Computed values

We ran SevenNet-0 (machine-learned potential) on MgLaPdAg [R3m] and found that its bulk modulus is 62 GPa.

We ran PBEsol on AgCuAl [Ama2] and found that its bulk modulus is 127 GPa.

When Ba10CaLa [I4/mmm] is calculated with PBEsol, the bulk modulus is 11 GPa.

We ran PBEsol on In2PdClBr3 [Amm2] and found that its bulk modulus is 15 GPa.